C2 O8 Si1 W1 (space group #6) by r2SCAN -> theoretical density 4.758 g/cc, mean distance to the closest neighbouring atom 1.474 Å, lattice parameter a 5.238 Å, lattice constant b 2.508 Å, lattice parameter c 9.727 Å, conventional unit cell angle β 96.27 °